DFT results

Q: What does HSE06 give for Ru incorporated on the Ti sublattice in rutile TiO$_2$ in P4$_2$/mnm?
A: The full width at half maximum of the emission band at 300 K for electron capture at charge +1 is 0.65 eV.

Task: estimate the DD-RSH-CAM result for Pb incorporated on the Zn sublattice in ZnInGaO$_4$ in R3m (remark: a charge may not be stable).
Answer: PL band width W(300 K) for hole capture by the +1 state 0.69 eV

Task: estimate the DD-RSH-CAM result for In incorporated on the Nb sublattice in B-Nb$_2$O$_5$.
Answer: full width at half maximum of the emission band at 300 K for electron capture at charge -1 0.82 eV

Q: What does HSE06 give for Sn incorporated on the Cd sublattice in wurtzite CdS in P6$_3$mc (remark: a charge may not be stable)?
A: The PL band width W(300 K) for hole capture by the +1 state is 0.47 eV.

Task: estimate the DD-RSH-CAM result for Mg incorporated on the Ce sublattice in ceria (CeO$_2$) in Fm$\bar{3}$m.
Answer: full width at half maximum of the emission band at 300 K for electron capture at charge +1 0.90 eV

Task: estimate the HSE06 result for Cu on C's site in 4H-SiC in P63mc (on the 2a site with 4 Si neighbours at a mean 1.89 Å) (remark: this method missed its lab check on levels).
Answer: PL band width W(300 K) for hole capture by the 0 state 0.45 eV

Task: estimate the HSE06 result for As incorporated on the O sublattice in normal spinel MgAl$_2$O$_4$ (remark: not checked against measurements).
Answer: PL band width W(300 K) for hole capture by the -1 state 0.74 eV

Task: estimate the DD-RSH-CAM result for O incorporated on the As sublattice in cubic BAs in F$\bar{4}$3m (remark: this method missed its lab check on levels).
Answer: PL band width W(300 K) for hole capture by the -1 state 0.24 eV

Q: What does DD-RSH-CAM give for a H interstitial in tetragonal BaTiO$_3$ in P4mm (remark: the perfect host is probably unstable at 0 K; a lower state may be missing; this method missed its lab check on levels)?
A: The PL band width W(300 K) for hole capture by the 0 state is 0.68 eV.

Task: estimate the DD-RSH-CAM result for a Fe interstitial in t-HfO$_2$ (remark: a lower state may be missing; this method missed its lab check on levels).
Answer: full width at half maximum of the emission band at 300 K for electron capture at charge +3 0.81 eV

Task: estimate the HSE06 result for Ti on Al's site in GaAl7N8 in Cm (an ordered alloy, on the 4b site with 4 N neighbours at a mean 1.89 Å) (remark: this method missed its lab check on levels).
Answer: PL band width W(300 K) for hole capture by the 0 state 0.64 eV

Q: What does HSE06 give for Mo incorporated on the In sublattice in bixbyite In$_2$O$_3$ in Ia$\bar{3}$ (Wyckoff position 24d, coordinated by 6 O at an average distance of 2.19 Å) (remark: a lower state may be missing)?
A: The PL band width W(300 K) for hole capture by the +2 state is 0.65 eV.

Q: What does DD-RSH-CAM give for In incorporated on the Si sublattice in Si$_2$ON$_2$ in Cmc2$_1$ (remark: a lower state may be missing; this method missed its lab check on levels)?
A: The full width at half maximum of the emission band at 300 K for electron capture at charge 0 is 0.82 eV.

Task: estimate the DD-RSH-CAM result for P incorporated on the Zn sublattice in zinc-blende ZnSe.
Answer: PL band width W(300 K) for hole capture by the 0 state 0.52 eV

Q: What does DD-RSH-CAM give for B incorporated on the Mg sublattice in periclase (MgO) (remark: this method missed its lab check on levels)?
A: The PL band width W(300 K) for hole capture by the 0 state is 1.08 eV.

Task: estimate the HSE06 result for La incorporated on the B sublattice in h-BN (remark: the carriers may be the host's own).
Answer: full width at half maximum of the emission band at 300 K for electron capture at charge +1 0.70 eV

Task: estimate the HSE06 result for In incorporated on the W sublattice in 2H-WSe$_2$ (remark: not checked against measurements).
Answer: full width at half maximum of the emission band at 300 K for electron capture at charge 0 0.16 eV

Q: What does DD-RSH-CAM give for Ti on Sc's site in cubic Sc2O3 in Ia-3 (on the 8a site with 6 O neighbours at a mean 2.12 Å) (remark: this method missed its lab check on levels)?
A: The PL band width W(300 K) for hole capture by the 0 state is 0.78 eV.

Q: What does DD-RSH-CAM give for Fe incorporated on the In sublattice in zinc-blende InP (remark: this method missed its lab check on levels)?
A: The full width at half maximum of the emission band at 300 K for electron capture at charge 0 is 0.25 eV.

Task: estimate the DD-RSH-CAM result for Ir incorporated on the Y sublattice in cubic Y$_2$O$_3$ (substitutional site 8a, coordination number 6 with O ligands, mean bond length at the site 2.28 Å).
Answer: full width at half maximum of the emission band at 300 K for electron capture at charge +1 0.69 eV

Q: What does HSE06 give for a Ni interstitial in cassiterite (SnO$_2$) (remark: a lower state may be missing; this method missed its lab check on levels)?
A: The full width at half maximum of the emission band at 300 K for electron capture at charge +3 is 0.71 eV.

Task: estimate the HSE06 result for C incorporated on the Al sublattice in wurtzite AlN in P6$_3$mc (remark: a charge may not be stable; this method missed its lab check on levels).
Answer: PL band width W(300 K) for hole capture by the 0 state 0.81 eV

Task: estimate the HSE06 result for Pt on Ga's site in α-Ga2O3 in R-3c (remark: a lower state may be missing).
Answer: PL band width W(300 K) for hole capture by the 0 state 0.79 eV

Q: What does DD-RSH-CAM give for Ti on Hf's site in HfZrO4 in P21 (an ordered alloy) (remark: this method missed its lab check on levels)?
A: The PL band width W(300 K) for hole capture by the -1 state is 0.73 eV.

Q: What does DD-RSH-CAM give for Cu incorporated on the Si sublattice in zinc-blende Ge$_{0.5}$Si$_{0.5}$ (remark: a lower state may be missing; this method missed its lab check on levels)?
A: The full width at half maximum of the emission band at 300 K for electron capture at charge 0 is 0.21 eV.

Task: estimate the DD-RSH-CAM result for Hf incorporated on the Pb sublattice in tetragonal PbTiO$_3$ in P4mm.
Answer: PL band width W(300 K) for hole capture by the +1 state 0.72 eV

Q: What does HSE06 give for C incorporated on the Al sublattice in α-Al$_2$O$_3$ in R$\bar{3}$c (remark: this method missed its lab check on levels)?
A: The PL band width W(300 K) for hole capture by the 0 state is 1.10 eV.

Task: estimate the HSE06 result for Ru incorporated on the Ga sublattice in alpha-GaN (remark: a lower state may be missing).
Answer: PL band width W(300 K) for hole capture by the 0 state 0.53 eV

Task: estimate the DD-RSH-CAM result for Sc on Si's site in α-quartz SiO2 in P3221 (remark: this method missed its lab check on levels).
Answer: full width at half maximum of the emission band at 300 K for electron capture at charge 0 0.96 eV

Q: What does DD-RSH-CAM give for a Ni interstitial in t-ZrO$_2$ (remark: a lower state may be missing; this method missed its lab check on levels)?
A: The PL band width W(300 K) for hole capture by the +1 state is 0.76 eV.

Q: What does DD-RSH-CAM give for a Ru interstitial in Pb$_2$ZrTiO$_6$ in R3m (remark: a lower state may be missing; this method missed its lab check on levels)?
A: The PL band width W(300 K) for hole capture by the +1 state is 0.49 eV.

Q: What does DD-RSH-CAM give for Ta incorporated on the Si sublattice in β-Si$_3$N$_4$ (remark: this method missed its lab check on levels)?
A: The PL band width W(300 K) for hole capture by the 0 state is 0.68 eV.